NiAs-type MnSb in P63/mmc, (10-10) surface, ending in Sb over 2 Mn by r2SCAN meta-GGA => tensile surface stress averaged over directions 0.5 N/m